Simulation summary

| Crystal | Case | Method | Remark | log10 of the uptake selectivity for W(110) over Si3N4 (ratio of rates) at 150 °C | log10 of the uptake selectivity for W(110) over Si3N4 (ratio of rates) at 250 °C | log10 of the uptake selectivity for W(110) over Si3N4 (ratio of rates) at 350 °C |
|---|---|---|---|---|---|---|
| clean W(110) vs. a-Si3N4 bearing 4.3 NH2/nm² and 4.3 NH/nm² | initial uptake of bis(ethylbenzene)molybdenum after the inhibitor acetic acid (100 Pa; a full layer wherever it stays), 10 Pa precursor partial pressure | transition-state theory on r2SCAN+rVV10 (no better than guessing on published processes) | this method missed its lab check on sticking probabilities; first steps on ideal surfaces, not a film's selectivity; one patch of a glass that a learned potential made; the slab has a lower form; this approach missed its lab check on selectivity; uptake on Si3N4 is rough; uptake on W(110) is rough | 6.3 | 5.1 | 4.3 |